Relaxed structures from a DFT study of SiH2I adsorbed on Ni/Si-terminated NiSi(111) precovered with 0.6 iPr-dad per nm²

They can include metastable forms and reference structures, such as a clean host or a free molecule. Learned potentials proposed many of the starting structures, and made any amorphous part.

A slab (C8H18IN2Ni56Si65), relaxed in rev-vdW-DF2 with the first 68 atoms held:
150
Lattice="12.7812 0 0 -2.3901 12.0786 0 0 0 25" pbc="T T F"
Si 12.391 1.375 6
Si 5.402 4.395 6
Si 11.195 7.415 6
Si 4.207 10.434 6
Ni 7.761 0.351 6.214
Ni 0.773 3.371 6.214
Ni 6.566 6.391 6.214
Ni -0.422 9.41 6.214
Si 2.795 2.331 6.349
Si 8.588 5.351 6.349
Si 1.6 8.37 6.349
Si 7.393 11.39 6.349
Si 8.068 2.721 6.425
Si 1.08 5.741 6.425
Si 6.873 8.76 6.425
Si -0.115 11.78 6.425
Ni 10.09 1.681 6.56
Ni 3.102 4.701 6.56
Ni 8.895 7.721 6.56
Ni 1.907 10.74 6.56
Si 5.46 0.657 6.774
Si 11.253 3.677 6.774
Si 4.265 6.697 6.774
Si 10.058 9.716 6.774
Ni 4.741 2.824 7.511
Ni 10.534 5.844 7.511
Ni 3.546 8.863 7.511
Ni 9.339 11.883 7.511
Ni 1.213 1.257 7.78
Ni 7.007 4.277 7.78
Ni 0.018 7.296 7.78
Ni 5.811 10.316 7.78
Si 7.483 0.404 8.517
Si 0.494 3.424 8.517
Si 6.288 6.443 8.517
Si -0.701 9.463 8.517
Ni 8.646 2.4 8.731
Ni 1.658 5.42 8.731
Ni 7.451 8.439 8.731
Ni 0.463 11.459 8.731
Si 10.668 1.36 8.866
Si 3.16 1.75 8.942
Si 3.68 4.379 8.866
Si 8.953 4.77 8.942
Si 9.473 7.399 8.866
Si 1.965 7.789 8.942
Si 2.485 10.419 8.866
Si 7.758 10.809 8.942
Ni 5.182 0.71 9.077
Ni 10.975 3.73 9.077
Ni 3.987 6.749 9.077
Ni 9.78 9.769 9.077
Si 6.345 2.706 9.291
Si -0.643 5.725 9.291
Si 5.15 8.745 9.291
Si -1.838 11.765 9.291
Ni -0.167 1.853 10.028
Ni 5.627 4.873 10.028
Ni -1.362 7.892 10.028
Ni 4.432 10.912 10.028
Ni 9.087 0.286 10.296
Ni 2.099 3.305 10.296
Ni 7.892 6.325 10.296
Ni 0.903 9.345 10.296
Si 8.368 2.453 11.033
Si 1.38 5.472 11.033
Si 7.173 8.492 11.033
Si 0.185 11.512 11.033
Ni 3.731 1.421 11.235
Ni 2.545 7.46 11.217
Ni 9.525 4.467 11.253
Ni 8.321 10.498 11.27
Si 5.739 0.347 11.43
Si 11.544 3.397 11.406
Si 4.035 3.785 11.45
Si 4.545 6.409 11.411
Si 10.339 9.431 11.416
Si 11.027 0.785 11.463
Si 9.833 6.834 11.458
Si 2.846 9.809 11.487
Ni 6.064 2.727 11.581
Ni -0.93 5.772 11.579
Ni 4.876 8.767 11.578
Ni -2.132 11.802 11.578
Si 7.245 4.721 11.732
Si 1.44 1.724 11.792
Si 0.264 7.763 11.789
Si 6.035 10.785 11.755
Ni 0.695 3.906 12.541
Ni -0.495 9.943 12.542
Ni 7.673 0.89 12.557
Ni 6.428 6.934 12.67
Ni 9.953 2.348 12.816
Ni 2.954 5.307 12.849
Ni 1.752 11.349 12.85
Ni 8.729 8.38 12.859
Si 3.386 1.312 13.633
Si 2.247 7.378 13.613
Ni 11.49 0.453 13.688
Ni 4.5 3.412 13.668
Si 9.25 4.379 13.664
Ni 10.306 6.484 13.674
Ni 3.383 9.471 13.716
Si 7.95 10.452 13.668
Ni 6.889 4.495 13.892
Si -0.517 5.374 13.944
Ni 5.638 10.769 13.928
Si -1.753 11.395 13.94
Ni 1.041 1.591 13.984
Si 6.388 2.256 13.981
Si 11.89 2.827 14.014
Si 4.926 5.679 13.989
Ni -0.142 7.648 13.971
Si 5.48 8.557 14.023
Si 10.701 8.872 13.978
Si 3.672 11.868 14.037
Si 9.27 0.634 14.249
Si 2.292 3.501 14.234
Si 8.082 6.517 14.192
Si 1.139 9.53 14.233
N 4.97 6.346 15.607
C 5.536 7.661 15.847
H 9.983 6.863 16.037
N 7.922 7.066 15.97
H 3.926 4.718 16.304
H 2.358 6.655 16.404
C 6.877 7.711 16.427
H 4.862 8.293 16.448
Si 8.927 1.277 16.48
C 4.282 5.676 16.73
C 9.179 7.001 16.783
H 7.507 1.524 16.882
H 9.752 2.469 16.859
H 9.424 9.163 16.928
H 8.92 4.853 17.049
C 3.057 6.446 17.228
H 7.031 8.377 17.285
H 6.101 4.748 17.479
C 9.482 8.269 17.567
C 9.128 5.748 17.654
H 3.333 7.401 17.701
C 5.255 5.341 17.859
H 2.524 5.846 17.982
H 10.508 8.196 17.955
I 7.309 11.528 18.003
H 10.098 5.606 18.152
H 5.65 6.257 18.33
H 8.347 5.836 18.426
H 8.813 8.407 18.43
H 4.744 4.761 18.642

A slab (C8H18IN2Ni56Si65), relaxed in rev-vdW-DF2 with the first 68 atoms held:
150
Lattice="12.7812 0 0 -2.3901 12.0786 0 0 0 25" pbc="T T F"
Si 12.391 1.375 6
Si 5.402 4.395 6
Si 11.195 7.415 6
Si 4.207 10.434 6
Ni 7.761 0.351 6.214
Ni 0.773 3.371 6.214
Ni 6.566 6.391 6.214
Ni -0.422 9.41 6.214
Si 2.795 2.331 6.349
Si 8.588 5.351 6.349
Si 1.6 8.37 6.349
Si 7.393 11.39 6.349
Si 8.068 2.721 6.425
Si 1.08 5.741 6.425
Si 6.873 8.76 6.425
Si -0.115 11.78 6.425
Ni 10.09 1.681 6.56
Ni 3.102 4.701 6.56
Ni 8.895 7.721 6.56
Ni 1.907 10.74 6.56
Si 5.46 0.657 6.774
Si 11.253 3.677 6.774
Si 4.265 6.697 6.774
Si 10.058 9.716 6.774
Ni 4.741 2.824 7.511
Ni 10.534 5.844 7.511
Ni 3.546 8.863 7.511
Ni 9.339 11.883 7.511
Ni 1.213 1.257 7.78
Ni 7.007 4.277 7.78
Ni 0.018 7.296 7.78
Ni 5.811 10.316 7.78
Si 7.483 0.404 8.517
Si 0.494 3.424 8.517
Si 6.288 6.443 8.517
Si -0.701 9.463 8.517
Ni 8.646 2.4 8.731
Ni 1.658 5.42 8.731
Ni 7.451 8.439 8.731
Ni 0.463 11.459 8.731
Si 10.668 1.36 8.866
Si 3.16 1.75 8.942
Si 3.68 4.379 8.866
Si 8.953 4.77 8.942
Si 9.473 7.399 8.866
Si 1.965 7.789 8.942
Si 2.485 10.419 8.866
Si 7.758 10.809 8.942
Ni 5.182 0.71 9.077
Ni 10.975 3.73 9.077
Ni 3.987 6.749 9.077
Ni 9.78 9.769 9.077
Si 6.345 2.706 9.291
Si -0.643 5.725 9.291
Si 5.15 8.745 9.291
Si -1.838 11.765 9.291
Ni -0.167 1.853 10.028
Ni 5.627 4.873 10.028
Ni -1.362 7.892 10.028
Ni 4.432 10.912 10.028
Ni 9.087 0.286 10.296
Ni 2.099 3.305 10.296
Ni 7.892 6.325 10.296
Ni 0.903 9.345 10.296
Si 8.368 2.453 11.033
Si 1.38 5.472 11.033
Si 7.173 8.492 11.033
Si 0.185 11.512 11.033
Ni 9.528 4.441 11.228
Ni 8.339 10.477 11.211
Ni 3.71 1.437 11.254
Ni 2.537 7.49 11.259
Si 5.74 0.379 11.409
Si 11.547 3.385 11.402
Si 4.57 6.429 11.403
Si 10.339 9.423 11.408
Si 11.03 0.749 11.464
Si 4.039 3.814 11.457
Si 9.829 6.804 11.452
Si 2.842 9.858 11.463
Ni 6.053 2.746 11.577
Ni -0.92 5.747 11.585
Ni 4.862 8.799 11.584
Ni -2.119 11.778 11.559
Si 0.255 7.746 11.738
Si 1.422 1.74 11.84
Si 7.237 4.746 11.792
Si 6.062 10.782 11.786
Ni 7.697 0.878 12.527
Ni 6.505 6.929 12.534
Ni 0.693 3.921 12.609
Ni -0.567 9.97 12.675
Ni 9.922 2.282 12.821
Ni 2.989 5.419 12.825
Ni 8.747 8.332 12.847
Ni 1.749 11.415 12.854
Si 3.416 1.426 13.624
Si 9.2 4.341 13.623
Si 8.046 10.405 13.607
Ni 11.549 0.431 13.696
Ni 4.556 3.497 13.677
Ni 10.302 6.442 13.67
Si 2.241 7.43 13.676
Ni 3.311 9.519 13.684
Si 6.481 2.34 13.938
Si 11.812 2.83 13.947
Ni -0.102 7.556 13.899
Si 5.263 8.389 13.95
Ni 6.863 4.618 13.991
Si -0.586 5.319 14.004
Si 4.948 5.875 14.034
Si 10.705 8.709 13.99
Ni 5.655 10.66 13.964
Si -1.56 11.581 13.992
Si 3.729 11.908 13.979
Ni 1.066 1.751 14.122
Si 9.308 0.472 14.245
Si 2.381 3.75 14.209
Si 8.094 6.534 14.238
Si 1.087 9.581 14.209
N 10.755 9.363 15.613
H 0.94 1.613 15.812
C -1.505 10.693 15.842
H 2.969 10.066 16.049
N 0.902 10.18 15.969
Si 1.728 2.933 16.248
H 9.778 7.699 16.318
H 8.132 9.57 16.4
C -0.169 10.8 16.411
H -2.203 11.316 16.427
C 10.094 8.673 16.738
H 4.69 0.301 16.82
C 2.156 10.204 16.785
H 2.772 2.366 17.157
H 2 8.062 17.151
C 8.837 9.397 17.228
H -0.031 11.495 17.249
H -0.834 7.825 17.497
C 2.402 11.524 17.506
I 0.064 4.141 17.657
C 2.158 8.993 17.716
H 9.073 10.369 17.69
C 11.077 8.385 17.872
H 3.432 11.522 17.888
H 8.327 8.785 17.987
H 3.128 8.924 18.228
H -1.348 9.319 18.338
H 1.733 11.672 18.368
H 1.365 9.078 18.475
H 10.588 7.79 18.657

A slab (C8H18IN2Ni56Si65), relaxed in rev-vdW-DF2 with the first 68 atoms held:
150
Lattice="12.7812 0 0 -2.3901 12.0786 0 0 0 25" pbc="T T F"
Si 12.391 1.375 6
Si 5.402 4.395 6
Si 11.195 7.415 6
Si 4.207 10.434 6
Ni 7.761 0.351 6.214
Ni 0.773 3.371 6.214
Ni 6.566 6.391 6.214
Ni -0.422 9.41 6.214
Si 2.795 2.331 6.349
Si 8.588 5.351 6.349
Si 1.6 8.37 6.349
Si 7.393 11.39 6.349
Si 8.068 2.721 6.425
Si 1.08 5.741 6.425
Si 6.873 8.76 6.425
Si -0.115 11.78 6.425
Ni 10.09 1.681 6.56
Ni 3.102 4.701 6.56
Ni 8.895 7.721 6.56
Ni 1.907 10.74 6.56
Si 5.46 0.657 6.774
Si 11.253 3.677 6.774
Si 4.265 6.697 6.774
Si 10.058 9.716 6.774
Ni 4.741 2.824 7.511
Ni 10.534 5.844 7.511
Ni 3.546 8.863 7.511
Ni 9.339 11.883 7.511
Ni 1.213 1.257 7.78
Ni 7.007 4.277 7.78
Ni 0.018 7.296 7.78
Ni 5.811 10.316 7.78
Si 7.483 0.404 8.517
Si 0.494 3.424 8.517
Si 6.288 6.443 8.517
Si -0.701 9.463 8.517
Ni 8.646 2.4 8.731
Ni 1.658 5.42 8.731
Ni 7.451 8.439 8.731
Ni 0.463 11.459 8.731
Si 10.668 1.36 8.866
Si 3.16 1.75 8.942
Si 3.68 4.379 8.866
Si 8.953 4.77 8.942
Si 9.473 7.399 8.866
Si 1.965 7.789 8.942
Si 2.485 10.419 8.866
Si 7.758 10.809 8.942
Ni 5.182 0.71 9.077
Ni 10.975 3.73 9.077
Ni 3.987 6.749 9.077
Ni 9.78 9.769 9.077
Si 6.345 2.706 9.291
Si -0.643 5.725 9.291
Si 5.15 8.745 9.291
Si -1.838 11.765 9.291
Ni -0.167 1.853 10.028
Ni 5.627 4.873 10.028
Ni -1.362 7.892 10.028
Ni 4.432 10.912 10.028
Ni 9.087 0.286 10.296
Ni 2.099 3.305 10.296
Ni 7.892 6.325 10.296
Ni 0.903 9.345 10.296
Si 8.368 2.453 11.033
Si 1.38 5.472 11.033
Si 7.173 8.492 11.033
Si 0.185 11.512 11.033
Ni 3.726 1.421 11.232
Ni 9.522 4.441 11.236
Ni 8.333 10.496 11.248
Ni 2.536 7.49 11.259
Si 5.747 0.37 11.419
Si 11.539 3.378 11.413
Si 4.542 6.405 11.412
Si 9.821 6.812 11.449
Si 10.335 9.436 11.417
Si 11.039 0.76 11.462
Si 4.03 3.789 11.495
Si 2.846 9.853 11.451
Ni 6.056 2.739 11.574
Ni -0.93 5.75 11.579
Ni 4.863 8.791 11.584
Ni -2.111 11.792 11.582
Si 0.256 7.743 11.734
Si 1.441 1.741 11.778
Si 7.232 4.74 11.796
Si 6.052 10.776 11.766
Ni 0.693 3.913 12.539
Ni 6.484 6.916 12.525
Ni 7.689 0.884 12.565
Ni -0.566 9.964 12.68
Ni 9.946 2.303 12.817
Ni 1.743 11.391 12.846
Ni 2.957 5.358 12.857
Ni 8.739 8.337 12.857
Si 3.384 1.374 13.628
Si 9.182 4.321 13.648
Si 8.007 10.425 13.642
Ni 11.556 0.427 13.693
Ni 4.516 3.472 13.724
Ni 10.286 6.427 13.661
Si 2.245 7.397 13.673
Ni 3.303 9.489 13.668
Si 6.462 2.35 13.941
Ni -0.104 7.502 13.893
Si 5.255 8.372 13.945
Ni 5.634 10.643 13.935
Ni 1.056 1.72 13.965
Si 11.847 2.801 14.039
Ni 6.839 4.62 13.992
Si -0.62 5.259 13.977
Si 4.914 5.855 14.023
Si 10.72 8.687 13.984
Si -1.545 11.581 14.028
Si 3.71 11.88 13.966
Si 9.308 0.533 14.232
Si 8.081 6.525 14.221
Si 1.083 9.544 14.205
Si 2.304 3.588 14.253
N 10.757 9.332 15.609
C -1.503 10.658 15.854
N 0.903 10.141 15.972
H 2.975 10.082 16.035
H 9.788 7.654 16.296
H 8.145 9.524 16.42
C -0.164 10.765 16.415
H -2.198 11.275 16.448
Si 8.909 0.946 16.505
C 10.107 8.622 16.729
H 7.479 1.221 16.85
C 2.163 10.176 16.779
H 4.645 0.274 16.891
H 2.071 8.019 17.078
C 8.855 9.337 17.241
H -0.024 11.468 17.245
I 10.165 2.986 17.255
H 7.009 11.922 17.388
H -0.813 7.768 17.458
C 2.378 11.474 17.545
C 2.204 8.936 17.671
H 9.095 10.301 17.718
C 11.099 8.317 17.85
H 3.409 11.483 17.925
H 8.349 8.714 17.994
H 3.179 8.879 18.177
H -1.327 9.244 18.332
H 1.414 8.975 18.436
H 1.709 11.575 18.413
H 10.618 7.704 18.627
